At the hybrid DFT (HSE06) level, V_C near the interface of SiO2 on the polar faces of 4H-SiC (1.3 Å beneath the SiO2-covered (0001) Si face of 4H-SiC, interface 1, site coordinated to 4 Si) (remark: one site in one model; a metastable level; this method missed its lab check; includes rebonding) shows an ε_vert(-1 → -2) − E_VBM of 4H-SiC of 3.43 eV, a structural relaxation energy after vertical charging, q = -1 to q = -2 of 0.72 eV, an ε_vert(-2 → -1) − E_VBM of 4H-SiC of 1.99 eV, a structural relaxation energy after vertical charging, q = -2 to q = -1 of 0.72 eV and a ΔQ (-1/-2) of 2.9 amu^½ Å.